Within HISS, orthorhombic titanium molybdenum germanide TiMoGe in Pmm2, no. 25 is found to have a calculated VBM–CBM gap of 0.00 eV.
ZrVAg in P4/nmm (at 2.5 GPa) was studied in HSE06 hybrid DFT, where its calculated VBM–CBM gap equals 0.00 eV.